First-principles data

When a (100) slab of CsRbPdSe$_2$ (Imm2, #44) (15.3 Å slab) is calculated with HISS, the ionization energy is 2.66 eV.

We ran HSE on a neutral Pt vacancy (Vac$_{\mathrm{Pt}}$) (site 3 of 3) in VPt$_5$Ni$_6$ (Immm, #71) (36-atom supercell, referenced to the pure elements) (remark: doubtful: it includes the strain energy of another functional's geometry) and found that its formation energy is 2.28 eV.

We ran SevenNet-l3i5 (machine-learned potential) on a neutral Ge vacancy (9-fold site) in BaRh6Ge4 (P-6m2) (33-atom cell, from the pure elements) and found that its formation energy is 3.39 eV.

We ran HSE on Si substituting for Al (site 2 of 2) in In3Al2Sb5 (R3m) (1 in 8) and found that its substitution energy is 1.75 eV.

When a neutral Ga vacancy (V$_{\mathrm{Ga}}$) in Ti$_5$GaSi$_2$ (I4/mcm, #140) (32 atoms/cell) is calculated with optB88-vdW, the density of states within about 0.4 eV of the Fermi level is 1.209 states/eV per atom.

We ran r²SCAN on the (100) surface of Hf2Rh2Au (P4/mbm) (11.0 Å film) and found that its work function is 3.77 eV.

We ran DFT-LDA on Mg$_2$Sc$_6$N (Fm-3m, #225) and found that its density of states within about 0.4 eV of the Fermi level is 1.131 states/eV per atom.

When a Sn-for-Sb substitution (Sn$_{\mathrm{Sb}}$) in Sr$_2$CdAsSb (Cmc2$_1$, #36) (site fraction 1/6) is calculated with HSE (remark: doubtful), the substitution energy is 1.69 eV.

We ran HSE12s on ZrSc3Co8Al4 (Pm-3m) (remark: doubtful) and found that its magnetic moment is 0.68 μB per atom.

When the (110) surface of Ta4MoCr (P4/mmm) (6.7 Å film) is calculated with r²SCAN, the density of states within about 0.2 eV of the Fermi level is 1.107 states/eV per atom.

When a C-for-S substitution (C$_{\mathrm{S}}$) in 1T-NbS$_2$ (P-3m1, #164) (x_C = 12.5%) is calculated with r2SCAN+rVV10, the lattice constant a is 3.389 Å, the lattice constant c is 5.829 Å, the mean distance from the doped site to its 3 nearest neighbours is 2.029 Å and the change in volume per atom is -0.726 %.

When a Cd-for-Mg substitution (Cd$_{\mathrm{Mg}}$) in MgYAu$_2$ (Fm-3m, #225) (site fraction 1/8) is calculated with r²SCAN, the substitution energy is 0.32 eV.

We ran HISS on Cd$_2$GeSe$_4$ (I-42m, #121) and found that its theoretical smallest direct gap is 2.745 eV.

We ran r2SCAN+rVV10 on SnGe2 (C2/m) and found that its density of states within about 0.4 eV of the Fermi level is 0.057 states/eV per atom.

We ran r²SCAN on LaAsS (Pnma) and found that its lattice constant a is 17.79 Å, its lattice constant b is 3.972 Å and its lattice constant c is 4.087 Å.

When the (110) surface of K2MnH6 (Fm-3m) (5.7 Å film) is calculated with r²SCAN, the ionization energy is 5.97 eV.

We ran rev-vdW-DF2 on a neutral Al vacancy (V$_{\mathrm{Al}}$) (next to 4 P) in GaAl$_5$P$_3$Sb$_3$ (Pmm2, #25) (24-atom supercell, referenced to the pure elements) (remark: doubtful: it includes the strain energy of another functional's geometry) and found that its formation energy is 4.25 eV.

We ran r²SCAN on a neutral Ca vacancy (V$_{\mathrm{Ca}}$) in Ca$_2$AgCu$_3$Sn$_4$ (P-4m2, #115) (30 atoms/cell) and found that its density of states within about 0.4 eV of the Fermi level is 0.422 states/eV per atom.

When In$_2$AlPAs$_2$ (Pm, #6) is calculated with GGA-PBEsol, the median energy of the optical transitions is 3.803 eV.

We ran GGA-PBEsol on a neutral Cu vacancy (V$_{\mathrm{Cu}}$) in ScCu$_2$Zn$_{10}$ (P-1, #2) (26-atom supercell, referenced to the pure elements) and found that its formation energy is 1.02 eV.

We ran GGA-PBEsol on PtNi$_2$ (Cmcm, #63) and found that its theoretical band gap is 0.00 eV.

We ran r²SCAN on Sn substituting for Ge in CaRh6Ge3Sb (P-6m2) (1 in 9) and found that its density of states within about 0.4 eV of the Fermi level is 0.385 states/eV per atom.

We ran GGA-PBEsol on the (001) surface of TaW2Mo8 (C2/m) (5.9 Å film) and found that its work function is 3.92 eV.

When a (110) slab of Ra$_2$CaSeO$_6$ (Fm-3m, #225) (11.7 Å slab) is calculated with GGA-PBEsol, the ionization energy is 4.99 eV.

When MgOsO4 (Cmmm) is calculated with SevenNet-0+D3(BJ) (machine-learned potential), the lowest optical phonon at the zone centre (negative if imaginary) is 129.3 cm⁻¹.

We ran GGA-PBEsol on MgHgZn$_2$Se$_2$S$_2$ (Cm, #8) and found that its electron effective mass is 0.11 electron masses.

We ran DFT-LDA on a (100) slab of MoCoNi$_2$Si$_5$ (I-4m2, #119) (5.6 Å slab) and found that its work function is 4.86 eV.

When a (11-20) slab of In$_4$AlN$_2$As$_3$ (R3m, #160) (7.8 Å slab) is calculated with PET-OMat-S (machine-learned potential), the surface energy is 0.34 J/m².

We ran GGA-PBEsol on Ru$_2$Sn$_3$Pb (Fmm2, #42) and found that its volume is 19.7 Å³ per atom.

When Ta$_8$Ir$_8$Al$_{15}$Pb (I4mm, #107) is calculated with r²SCAN, the density of states within about 0.4 eV of the Fermi level is 0.269 states/eV per atom.

When Ti$_2$WCu (P4/mmm, #123) is calculated with GGA-PBEsol (remark: without LO-TO splitting), the highest zone-center phonon is 299 cm⁻¹.

When a neutral Y antisite on the Zn site (Y$_{\mathrm{Zn}}$) in LaYRu$_2$Zn (Imm2, #44) (30-atom supercell, referenced to the pure elements) is calculated with r²SCAN, the formation energy is 0.50 eV.